Simulation summary

At the r2SCAN on HSE06 geometries level, calcium incorporated on the indium sublattice in bixbyite In₂O₃ (space group Ia3̄) (charge 0, spin 1/2, on the In site with 6 O at a mean 2.18 Å, about C1 symmetry, nucleus: In with 6 O at 2.13 to 2.29 Å, 4.83 Å from the atom with the most spin) (remark: a lower, rearranged state exists; the isotropic part lacks core polarization) shows an isotropic part of the ¹¹⁵In hyperfine interaction of -70.6 MHz and a ¹¹⁵In anisotropic HF coupling A_aniso (A∥ = A_iso + 2A_aniso) of 1.82 MHz.
At the PBEsol on HSE06 geometries level, selenium incorporated on the oxygen sublattice in monoclinic InGaZnO₄ (space group P2/m) (Ga and Zn ordered in rows, charge +3, spin 1/2, on the O site with 1 Ga and 3 In at a mean 2.15 Å, about C1 symmetry, nucleus: In with 5 O at 2.08 to 2.25 Å and 1 Se at 2.89 Å, 2.89 Å from the atom with the most spin) (remark: this charge is never the stable one; the isotropic part lacks core polarization) shows an isotropic part of the ¹¹⁵In hyperfine interaction of 46.6 MHz and a ¹¹⁵In anisotropic HF coupling A_aniso (A∥ = A_iso + 2A_aniso) of 3.47 MHz.